At the r²SCAN+SOC level, a neutral Ba interstitial in BaLaTe2 (R3m) (28-atom cell) shows a density of states within about 0.4 eV of the Fermi energy of 0.564 states/eV per atom.
According to LDA, a (101) film of BaCaAsF (about 8 Å thick (on the ordered crystal's own axes)) has an IP of 3.65 eV.
According to r²SCAN+rVV10, Y2In4O9 (Cm) (remark: doubtful: it includes the strain energy of another functional's geometry) has a mixing enthalpy with respect to C2/m Y2O3 and C2/m In2O3 of -4.458 meV atom⁻¹.
At the HISS level, the (001) facet of MnCoPt2Ni2 (P2/m) (19.0 Å thick film) shows a density of states within about 0.2 eV of the Fermi energy of 0.180 states/eV per atom, a spin polarisation of the electronic states near the Fermi level of 2.67 % and a largest atomic spin magnetic moment of 4.182 μB.
At the LDA level, the (100) surface of HfCuSi2 (P4/nmm) (5.5 Å film) shows a density of states within about 0.2 eV of the Fermi energy of 0.552 states/eV per atom.
According to HSE, the (10-10) surface of Ba6Pt2Au (P-31m) (6.8 Å film) has a density of states within about 0.2 eV of the Fermi energy of 0.659 states/eV per atom.
According to GGA-PBEsol, YAgTeS (Cmm2) has a volume per atom of 24.1 Å³/atom.
According to BEEF-vdW, a neutral Sr vacancy (12-fold site) in Sr3Mn2O7 (I4/mmm) (48-atom cell) (remark: not the ground state) has a net spin magnetization integrated over the cell of 22 μB and a largest atomic spin magnetic moment of 2.490 μB.
According to HSE, the (110) facet of Fe4Pt (I4/m) (13.8 Å thick film) has a net magnetic moment μ of 2.56 Bohr magnetons per atom.
According to TM, a neutral hafnium-on-titanium antisite defect in HfNbTi2O8 (Immm) (36-atom host supercell) has a density of states within about 0.4 eV of the Fermi energy of 0.366 states/eV per atom, a spin polarisation of the electronic states near the Fermi level of 44.63 %, a net spin magnetization integrated over the cell of 2.891 μB and a largest atomic spin magnetic moment of 0.396 μB.
According to r²SCAN, the (100) facet of Ag5Al3 (C2/m) (4.6 Å thick film) has a calculated band gap of 0.00 eV.
At the vdW-DF level, Au7Cd2Ag (Cm) shows a density of states within about 0.4 eV of the Fermi energy of 0.277 states/eV per atom.